[optB86b-vdW] Sn2PbS3 (space group P-3m1) (remark: doubtful: it includes the strain energy of another functional's geometry): enthalpy of formation = -0.62 eV atom⁻¹